HSEsol predicts that CsRbPdI$_{6}$ in No. 216 has an E$_{f}$ of -0.9 eV/atom.
r2SCAN+U gives KCr$_{2}$F$_{6}$ in No. 43 an E$_{f}$ of -2.9 eV/atom.
r²SCAN gives Li2ZnTiO4 in Pmn21 an E$_{f}$ of -2.5 eV/atom.
r2SCAN+rVV10 predicts that Sr$_{2}$CrCl$_{6}$ in No. 2 has an E$_{f}$ of -2.4 eV/atom.
r2SCAN+U gives MnFeF$_{5}$ in No. 9 an E$_{f}$ of -2.7 eV/atom.
r2SCAN+rVV10 predicts that Cu2Zn3(SO4)2(OH)6·4H2O in P-1 has an E$_{f}$ of -1.3 eV/atom.
r2SCAN+U gives FeIF in No. 131 an E$_{f}$ of -1.4 eV/atom.
r2SCAN+rVV10 gives Rb2PbBr2Cl4 in I4/mmm an E$_{f}$ of -1.5 eV/atom.
r2SCAN+rVV10 gives KSbS$_{2}$ in No. 166 an E$_{f}$ of -0.8 eV/atom.
PBE gives LaN₅ScTa₂ in #63 an E$_{f}$ of -1.4 eV/atom.
r²SCAN predicts that NaNi3BAs in P6/mmm has an E$_{f}$ of -0.3 eV/atom.
r²SCAN predicts that Ca$_{2}$ZnAl$_{3}$ in No. 194 has an E$_{f}$ of -0.3 eV/atom.
r2SCAN+rVV10 predicts that BaSn2O2(OH)2 in P21/m has an E$_{f}$ of -1.8 eV/atom.
r²SCAN predicts that NiPtAl$_{3}$ in No. 12 has an E$_{f}$ of -0.8 eV/atom.
r2SCAN+rVV10 predicts that IrSiS in No. 14 has an E$_{f}$ of -0.7 eV/atom.
r²SCAN predicts that Au$_{2}$Sc$_{3}$F$_{15}$ in No. 2 has an E$_{f}$ of -3.0 eV/atom.